First-principles data

## MoCr4Ru (F-43m)
r²SCAN results
Cr–Cr nearest-neighbor distance: 2.34 angstrom
NN Mo–Cr separation: 2.77 angstrom
NN Cr–Ru separation: 2.78 angstrom

## TlLaBr4 (C2/c)
r²SCAN+rVV10 shifted to the HSE06 gap results
E_onset (direct absorption, α = 1/μm): 4.74 eV
calculated absorption onset relative to the band gap: 0.08 eV
E_onset (direct absorption, α = 10/μm): 5.39 eV
optical absorption coefficient for vertical transitions at a wavelength of 589 nm: 0.00 per μm
photovoltaic efficiency limit of a 0.5 μm film from direct optical transitions: 0.0 %

## Na2Mn2VSe4 (C2/m)
r²SCAN shifted to the HSE06 gap results
refractive index at 589 nm normal to the ab plane: 2.43
real part of the refractive index for E ∥ b at 589 nm: 2.60
refractive index along the a axis at 589 nm: 2.75

## CaMn4In8 (I4/mmm)
r²SCAN results
Vzz at the Ca nucleus: 1.58 ×10²¹ V/m²
EFG asymmetry (Ca): 0.00
magnitude of e²qQ/h at the Ca site: 1.56 MHz
highest pure quadrupole resonance frequency of calcium: 0.335 MHz
Vzz at the Mn nucleus: -2.24 ×10²¹ V/m²
EFG asymmetry (Mn): 0.00

## MnIr4CuGa2 (P4/mmm), Mössbauer hyperfine parameters of 193Ir
r²SCAN results
Ir isomer shift relative to Ir metal: -0.89 mm/s

## YMg6Zr (P-6m2)
r²SCAN results
mean atomic volume: 23.3 A^3/atom

## PbCd(BO3)2 (R-3)
r²SCAN results
mean net atomic charge of Pb from Bader analysis: 2.25 e
mean net atomic charge of Cd from Bader analysis: 1.44 e
mean net atomic charge of B from Bader analysis: 2.41 e
mean net atomic charge of O from Bader analysis: -1.42 e

## KGaZrCl6 (P4_2nm)
r²SCAN+rVV10 results
energy above the hull (EAH): 79 meV per atom
atomisation energy per atom: 3.87 eV/atom
ρ: 2.45 g/cm3

## Ca3ScSe4 (Cmmm)
r²SCAN results
enthalpy of formation: -2.15 eV/atom

## TiTaSb (I4/mmm)
r²SCAN results
enthalpy of formation: -0.39 eV/atom

## AcOsSi2 (P2_1/m)
r²SCAN results
density of states at the Fermi energy: 0.39 per eV per atom

## Sc3Co2Ru (P4/mmm)
r²SCAN results
net magnetic moment μ: 0.00 Bohr magnetons per atom

## Zn5SeS4 (I-4m2)
r²SCAN results
mean net atomic charge of Zn from Bader analysis: 0.94 e
mean net atomic charge of Se from Bader analysis: -0.84 e
mean net atomic charge of S from Bader analysis: -0.96 e

## HfNb2Te4Se2 (P3m1)
HSE06 results
max abs(m) in Nb atomic spheres: 0.69 μ_B

## Ba6SrIn2 (C2/m)
r²SCAN results
remark: metallic, and in good metals electrons carry most of the heat
ratio of bulk modulus to shear modulus: 1.69
compressional wave velocity: 2.28 km s⁻¹
shear-wave speed cs: 1.31 km s⁻¹
average sound velocity: 1.46 km s⁻¹
θ_Debye: 117 K
κ_min: 0.20 W/mK

## RhPd2PtGe2 (Pmc2_1)
r²SCAN results
400–700 nm absorption cross section per volume of a sphere in water in the small-particle limit: 14 μm²/μm³
700–1350 nm absorption cross section per volume of a sphere in water in the small-particle limit: 4.6 μm²/μm³